InGaZnO<sub>4</sub> (amorphous, low density, 5.24 g/cm³), O atom (bonded to 3 In and 1 Zn; 3.75 Å from the defect) at interstitial H (charge -1; as a hydroxyl; nearest metals Zn at 2.3 Å, Zn at 2.6 Å, In at 2.9 Å, In at 3.0 Å and In at 3.3 Å)
functional: DFT (r2SCAN)
remark: such values missed their lab check; a learned potential made the glass; metals trap two of the electrons, and in HSE06 such forms are almost never as stable as charge +1
¹⁷O C_Q: 2.66 MHz
electric field gradient asymmetry parameter: 0.77